First-principles data

| Crystal | System | Theory | Remark | Insertion energy of the intact molecule from the gas phase to a site beside the bond in the empty glass [eV] |
|---|---|---|---|---|
| OSG (SiCOH) with two methyl groups per three Si atoms (modeled as Si₂₇C₁₈O₄₅H₅₄) | reaction Si-O + H2S → Si-SH + H-O of one molecule with one Si-O bond, one bond chosen as representative, 1.62 Å long, coordination 3 O + 1 C at the attacked Si and 2 Si at the leaving O, angle at that O 150° | r2SCAN on r2SCAN+rVV10 geometries | not checked against measurements; the glass is a bond-switching model | -0.08 |
| amorphous hydrogenated silicon carbonitride (a-SiCN:H) containing 39 at.% hydrogen (Si₃₆N₂₂C₂₈H₅₄ model) | reaction Si-C + HF → Si-F + H-C of one molecule with one Si-C bond, at one 1.87 Å bond chosen for a low-lying TS, where the attacked Si has 4 C neighbors and the leaving C has 1 H and 3 Si, at 85°, 104° and 123° to the bond | r2SCAN+rVV10 | not checked against measurements; the glass is a bond-switching model | -0.61 |